{"compound": "WN2", "space_group": "R-3m", "method": "r²SCAN", "compression modulus [GPa]": 340}